{"formula": "L12 Al3Lu(111) with one adsorbed H atom per cell", "case": "120 Å² surface cell", "xc": "DFT-r2SCAN", "mean Al-H nearest-neighbour distance for bonds between added atoms and the substrate [Å]": 1.91, "mean Lu-H nearest-neighbour distance for bonds between added atoms and the substrate [Å]": 2.09}
{"formula": "Al₃Li(111) (AuCu3 structure type) with 1 H_ads per cell", "case": "surface cell area 111 Å²", "xc": "DFT-r2SCAN", "mean Al-H nearest-neighbour distance for bonds between added atoms and the substrate [Å]": 1.83, "mean Li-H nearest-neighbour distance for bonds between added atoms and the substrate [Å]": 1.89}